At the r2SCAN meta-GGA level, Pb₁₂Ti₁₀NbTcO₃₆ (space group Fmm2, No. 42) shows a bulk modulus of 79 GPa.

According to r2SCAN+rVV10, OsInGaAl (space group Pmn2₁, No. 31) has a bulk modulus of 127 GPa.